* GB diffusion of Ge in the Σ5 (210)[001] symmetric tilt GB of fcc Cu: RPBE (remark: the same calculation in r2SCAN missed its lab check) Ge_Cu–V_Cu pair migration barrier along [001] 0.53 eV, Ge_Cu–V_Cu pair migration barrier along [1-20] 0.53 eV, Ge interstitial(cy) migration barrier along [001] 0.57 eV, Ge interstitial(cy) migration barrier along [1-20] 0.86 eV